DFT results

zinc(II) selenide (ZnSe) (P4_2/mnm, no. 136), (100) slab, film thickness 10.3 Å / HSEsol / E_vac − E_VBM: 6.44 eV; vs experiment: ZnSe (phase not stated): ionisation energy 6.82 eV (photothreshold)
BeAg2SnSe4 (I-4, no. 82) / r2SCAN / E_f: -0.45 eV atom⁻¹
Hf3Ta3NbC7 (P1, no. 1), neutral Hf vacancy (site 3 of 3), supercell size: 28 atoms, reference: pure elements / HSE06 (remark: doubtful: it includes the strain energy of another functional's geometry) / E_form: 6.81 eV
In6NPAs4 (Pm), neutral Cu interstitial, 24-atom cell, from the pure elements / r2SCAN+D4 / E_form: 1.08 eV
Sr2NbSbO7 (Cm, no. 8) / LAK (remark: doubtful: it includes the strain energy of another functional's geometry) / mixing energy relative to Sr2Nb2O7 and Sr2Sb2O7 in the Cmc21 structure: -12.62 meV/atom
CoNiSi (Pnma, no. 62), (110) slab, film thickness 5.9 Å / HSE06 / computed VBM–CBM gap: 0.00 eV
delafossite RhPdO2, (10-10) slab, film thickness 5.2 Å / MS-PBEl / density of electronic states g(E) within roughly 0.2 eV on either side of the Fermi level: 0.496 states/eV per atom
Pt4Ni4Ga, film, in (100) orientation,, ~8 Å thick, indexed on the ordered crystal's axes, outermost Ni replaced by Co / HSE06 / magnetic moment per atom: 0.75 μ_B/atom
LaGeI (P-3m1, no. 164), two-dimensional structure, 1L nanosheet / LDA (remark: doubtful) / work function Φ: 4.42 eV
MgScNi (P-62m, no. 189), (10-10) slab, film thickness 12.1 Å / r2SCAN / average nearest-neighbor distance: 2.608 Å / slab thickness between the outermost nuclei: 10.61 Å / minimum distance between any two atoms: 2.526 Å
Zr3Co2PdAl3 (P-62m, no. 189), (10-10) slab, film thickness 6.0 Å / HSE06 / work function Φ: 3.53 eV
Sc4SiGe3O14 (R-3m, no. 166) / r2SCAN0 / lowest photon energy hν with α ≥ 10 μm⁻¹: 7.402 eV / reflectivity at 589 nm: 9.781 % / index of refraction at 589 nm: 1.910 / extinction coefficient at 589 nm: 0.000 / index of refraction at 193 nm: 2.251 / extinction coefficient at 193 nm: 0.000
MnAg3S4 (I-42m, no. 121), (100) slab, film thickness 14.0 Å / HSE12s (remark: doubtful: this k-mesh is coarse for a metal) / work function Φ: 6.16 eV
AlGa2N3 (Cmc2_1, no. 36), (100) slab, film thickness 4.7 Å / r2SCAN / E_vac − E_VBM: 5.70 eV
Fe2CoGe (F-43m), Mn substituting for Co, 1 in 8 / vdW-DF2 (remark: doubtful: it includes the strain energy of another functional's geometry) / substitution energy E_sub: 0.23 eV
Na2CrF4 (P2_1/c, no. 14), substitutional O on the F site (3-fold site), site fraction 1/16 / DD-r2SCANH / computed largest gap near EF: 6.686 eV / computed energy gap between occupied and unoccupied states: 6.686 eV / net spin magnetisation per cell: 15 μ_B / maximum spin magnetic moment on a single atom: 3.367 μ_B
LiCrCoIO6 (R3) / HSE06 / magnetic moment per atom: 0.30 μ_B/atom
Ti6Co7Al16 (Fm-3m, no. 225) / optB88-vdW / density of electronic states g(E) within roughly 0.4 eV on either side of the Fermi level: 0.744 states/eV per atom
In2AlAs3 (C2, no. 5), substitutional Hg on the In site (site 3 of 3), 12.5% Hg doping / r2SCAN / unit-cell parameter a: 13.36 Å / unit-cell edge length b: 5.955 Å / length of lattice vector c: 8.405 Å / average of the 4 shortest interatomic distances from the doping site: 2.633 Å / relative change in volume per atom: -0.137 %
HgZn3Te4 (Pmn2_1, no. 31), substitutional Bi on the Hg site, site fraction 1/4 / r2SCAN / unit-cell parameter a: 8.841 Å / unit-cell edge length b: 7.689 Å / length of lattice vector c: 7.244 Å / relative change in volume per atom: 2.166 %
PtSSe (P-3m1, no. 164), two-dimensional structure, 1L nanosheet / r2SCAN+D3(BJ) (remark: doubtful) / E_vac − E_VBM: 6.64 eV
Ba6SrCa5Mg4 (C2/m, no. 12) / HSE06 / computed VBM–CBM gap: 0.00 eV
Cs3KRb2S6 (Imm2, no. 44) / r2SCAN / Hill-averaged shear modulus GH: 4.10 GPa / polycrystalline Young's modulus (Hill): 11.20 GPa / mixing energy relative to CsRbS2 and CsKS2 in the Imm2 structure: -0.155 meV/atom / Poisson's ratio (Voigt–Reuss–Hill average): 0.366 / longitudinal sound velocity vl (polycrystalline): 2.646 km s⁻¹ / polycrystalline transverse sound velocity: 1.215 km s⁻¹
Sc4GeTe3 (Cmmm), As substituting for Ge, 1 in 4 / r2SCAN / unit-cell parameter a: 8.269 Å / unit-cell edge length b: 11.62 Å / length of lattice vector c: 4.071 Å / average of the 6 shortest interatomic distances from the doping site: 2.718 Å / relative change in volume per atom: -0.151 %